First-principles data

* Ti5NbC2N4 (Amm2): HSEsol computed band gap 0.0 eV
* SnAlMn (I4mm): HSE06 hybrid DFT computed band gap 1.8 eV
* BiAlSe<sub>2</sub> (C2/c): HSE06 hybrid DFT computed band gap 0.0 eV
* PtTi<sub>3</sub>Se<sub>8</sub> (P-3m1), keeping the Hf<sub>3</sub>PtSe<sub>8</sub> lattice: HISS computed band gap 0.7 eV
* NbAg<sub>2</sub>LiSe<sub>2</sub>S<sub>2</sub> (P2): LAK computed band gap 1.6 eV
* CuSn<sub>2</sub> (I4/mcm): HSE06 hybrid DFT computed band gap 0.0 eV
* B4PAsSb2 (Pmm2): r²SCAN+D4 computed band gap 0.3 eV
* Ca<sub>2</sub>LiAsO (P4/mmm): r2SCAN meta-GGA computed band gap 0.8 eV
* B3 AlP, (111) biaxial strain, ε = -1.6%: r²SCANh computed band gap 2.3 eV [measured: unstrained AlP (F-43m): band gap 2.45 eV (300 K)]
* akimotoite (MgSiO<sub>3</sub>), uniaxial strain ε = -1.5% along [1-100]: M06 computed band gap 9.3 eV [measured: unstrained MgSiO3 (enstatite, Pbca): band gap 8.8 eV (300 K, normal-incidence specular reflectance)]
* KNa2LaI6 (R3), +1.5% biaxial strain in the (0001) plane, other dimensions held: PBE0 computed band gap 5.3 eV
* ScKFr<sub>2</sub>Br<sub>2</sub>Cl<sub>4</sub> (I4/mmm): r2SCAN meta-GGA computed band gap 4.1 eV
* Zr2InAl (P4/mmm), -1% biaxial strain in the (100) plane: SCAN computed band gap 0.0 eV
* Y<sub>2</sub>SiSe (R-3m): HSE06 hybrid DFT computed band gap 0.0 eV
* rock-salt CdS (Fm-3m), -0.5% uniaxial strain along [111]: DFT-LDA computed band gap 0.0 eV [measured: unstrained CdS (P63mc): band gap 2.45 eV (298 K)]
* CdI2-type GeTe<sub>2</sub>: BEEF-vdW computed band gap 0.0 eV [measured: GeTe2 (phase not stated): optical gap 0.84 eV (film, annealed at 60 °C, partly crystallised, Tauc plot)]